compound  case  functional  remark  result
polar o-phase (Pca21) ZrO2 (111) film with 5 layers of metal ions and vacuum on both sides  46 Å² surface cell with 1 × (3 O removed, 2 N substituted in) on each side, polar along [001]  r2SCAN+rVV10  not checked against measurements; it may have no barrier to the lower form; only metastable  mean QTAIM charge of the cations in cation plane 1 from the surface at the positive end of the polarization 2.56 e; mean QTAIM charge of the cations in cation plane 2 from the surface at the positive end of the polarization 2.66 e; mean QTAIM charge of the cations in cation plane 3 from the surface at the positive end of the polarization 2.68 e; mean QTAIM charge of the cations in cation plane 4 from the surface at the positive end of the polarization 2.65 e; mean QTAIM charge of the cations in cation plane 5 from the surface at the positive end of the polarization 2.57 e
substrate-free Hf0.5Zr0.5O2 film 7 cation layers thick, cut parallel to the (101) plane of the monoclinic P21/c crystal  layered order with Hf and Zr each on every other plane, no surface passivation  r2SCAN+rVV10  not checked against measurements  average net cation charge from Bader analysis in cation layer 1 from the surface, mean of both surfaces 2.56 e; average net cation charge from Bader analysis in cation layer 2 from the surface, mean of both surfaces 2.66 e; average net cation charge from Bader analysis in cation layer 3 from the surface, mean of both surfaces 2.66 e; average net cation charge from Bader analysis in cation layer 4 from the surface, mean of both surfaces 2.66 e
vacuum-separated HfO2 (100) slab containing 6 cation planes and constructed from the nonpolar orthorhombic structure (space group Pbcn)  1 O replaced with 1 NH per face per 30 Å² surface unit cell, indices based on a 4.9 × 5.7 × 5.2 Å unit cell  r2SCAN+rVV10  not checked against measurements  average net cation charge from Bader analysis in cation layer 1 from the surface, mean of both surfaces 2.54 e; average net cation charge from Bader analysis in cation layer 2 from the surface, mean of both surfaces 2.61 e; average net cation charge from Bader analysis in cation layer 3 from the surface, mean of both surfaces 2.66 e
a free-standing (110) film of 9 cation layers cut from rock salt (Fm-3m) AlN  bare  r2SCAN+rVV10  not checked against measurements  average net cation charge from Bader analysis in cation layer 1 from the surface, mean of both surfaces 2.29 e; average net cation charge from Bader analysis in cation layer 2 from the surface, mean of both surfaces 2.46 e; average net cation charge from Bader analysis in cation layer 3 from the surface, mean of both surfaces 2.47 e; average net cation charge from Bader analysis in cation layer 4 from the surface, mean of both surfaces 2.47 e; average net cation charge from Bader analysis in cation layer 5 from the surface, mean of both surfaces 2.47 e
a free-standing (101) film of 6 cation layers cut from rutile (P42/mnm) TiO2  2×1 cell, with 2 HCl taken up on each face per 50 Å² cell  r2SCAN+rVV10  not checked against measurements  average net cation charge from Bader analysis in cation layer 1 from the surface, mean of both surfaces 2.29 e; average net cation charge from Bader analysis in cation layer 2 from the surface, mean of both surfaces 2.35 e; average net cation charge from Bader analysis in cation layer 3 from the surface, mean of both surfaces 2.36 e